Simulation summary

Ga-site vacancy close to the interface of SiO2 on the polar Al0.25Ga0.75N faces, 3.2 Å into the Al0.25Ga0.75N from interface 1, the metal face, (0001), of Al0.25Ga0.75N against SiO2, site bonded to 4 N / HISS (remark: one site in one model; not converged with the cell's size; the same calculation in HSE06 missed its lab check) / -2/-3 trap level above the Al0.25Ga0.75N valence band edge 3.44 eV
Ga replacing Si near the interface of Si3N4 on the polar Al0.25Ga0.75N surfaces, 2.8 Å into the amorphous Si3N4 from interface 2, the N face, (000-1), of Al0.25Ga0.75N against Si3N4, at a site bonded to 4 N / TASK (remark: one site in one model; a metastable level in HSE06; involves a charge at which the stack's own anions bond to each other; not converged with the cell's size; the same calculation in HSE06 missed its lab check) / +1/0 trap level above the Al0.25Ga0.75N valence band edge 1.41 eV
complex of one nitrogen vacancy and 2 hydrogen atoms near the interface of Al2O3 on Al0.25Ga0.75N(0001), distance from interface 1 1.5 Å, within Al0.25Ga0.75N, (0001) Ga-face in contact with Al2O3 / TASK (remark: one site in one model; a metastable level in HSE06; the same calculation in HSE06 missed its lab check) / +1/0 trap level above the Al0.25Ga0.75N valence band edge 3.05 eV / 0/-1 trap level above the Al0.25Ga0.75N valence band edge 2.21 eV